formula & system & functional & remark & result \\
\hline
shorted FeCAP made of (001)-oriented Pca21 HfO$_{2}$ and Al(111) electrodes & 8 cation layers thick, fcc Al strained to match the film, abrupt interfaces, single domain, polarization referenced to cubic fluorite & TASK on r²SCAN+rVV10 geometries & not checked against measurements; the electrode is strained by up to 7.3% & internal electric field along the film normal (positive along the polarization) 0.8 MV/cm \\
amorphous Ga-Zn mixed oxide with a molar Ga-to-Zn ratio of 1:5 & 13 non-hydroxyl O atoms (those within 4 Å of the defect) at interstitial H (charge -1; as a hydroxyl; nearest metals Zn at 2.2 Å, Ga at 2.3 Å, Zn at 2.5 Å, Zn at 2.6 Å and Zn at 2.7 Å) & DFT (r2SCAN) & not checked against measurements; a learned potential made the glass; metals trap two of the electrons, and in HSE06 such forms are almost never as stable as charge +1; includes a lasting rearrangement of the glass; without the cell's charged background, about 0.2 eV higher per unit of positive charge & initial-state ⟨E$_{B}$(defect) − E$_{B}$(no defect)⟩ for the O 1s level of the same atoms -0.19 eV \\